Simulation summary

monoclinic CuLaSe2 (space group P2_1/c) by DD-RSH-CAM with spin-orbit coupling -> theoretical bandgap difference (lowest direct − fundamental, DD-RSH-CAM) 0.00 eV
orthorhombic Sn3In3Ca2 (space group Pmmm) by DFT-r2SCAN -> V/N 26 Å^3/atom
cubic DySe (space group Fm-3m) by DFT-r2SCAN -> formation enthalpy -2.0 eV/atom
orthorhombic VO5S by r2SCAN+U -> frequency of the lowest-lying optical mode 58 cm-1
Ga2SiS (space group I-42d) by r2SCAN, of the electrons alone, at long wavelengths -> birefringence Δn 0.123, real part of the refractive index 3.192
monoclinic Sr2CaCu6B6O18 (space group C2) by r2SCAN+U -> magnetic moment 0.0 μB per atom
monoclinic WSn3O6 (space group C2/c) by DFT-HSE06 -> HSE06 hole complexity factor 2.5, hole mass mh along the lowest-mass direction with the HSE06 hybrid functional 3.03 m_0, largest principal hole effective mass (HSE06) 13.34 m_0, minimum same-k energy spacing between the topmost valence band and the next near the valence band maximum in HSE06 0.01 eV, assured hole complexity factor calculated with the HSE06 hybrid functional 2.4, assured hole density-of-states effective mass (HSE06) 6.01 m_0
Fe5Co2 (space group R-3m) by r2SCAN, for the best-conducting or the mean polarisation (remark: above a zero of ε1 at 2.27 eV that is too damped to count) -> lowest plasmon energy for the electric field along the most conductive direction or averaged over directions 7.06 eV
tetragonal ZnMgGe2As4 (space group I-4) by r2SCAN+rVV10 -> magnetic moment 0.0 μB per atom
rhombohedral Sr6CdHfB6O18 (space group R-3) by DFT-HSE06 -> theoretical minimum direct band gap 5.92 eV, mass density 4.76 g cm⁻³, ΔE vs. competing phases 1 meV per atom
chalcopyrite InLiSe2, temperature: 300, mass of: Li, mass: 63.5 by Boltzmann equation in the hybrid HSE06, with Li's mass set to 63.5 -> coherence fraction κC/κL at 300 K (HSE06 phonon BTE, one element's mass changed) 2.24 %, four-phonon scattering fraction for heat-carrying phonons at 300 K (BTE, HSE06, one element's mass changed) 14.5 %, 50% heat accumulation mean free path Λ50 at 300 K from the Boltzmann transport equation (HSE06, mass substitution on one element) 72.0 nm, HSE06 phonon BTE thermal conductivity in the a direction at 300 K with a modified mass for one atomic species 4.30 W m-1 K-1, HSE06 phonon thermal conductivity in the b direction at 300 K from Boltzmann transport theory with one element's mass artificially altered 4.30 W m-1 K-1, κ_lat,c (300 K, BTE, HSE06, mass substitution on one element) 5.87 W m-1 K-1
tetragonal ZnMg4O5 (space group I4/m) by DFT-HSE06 -> formation enthalpy -2.5 eV/atom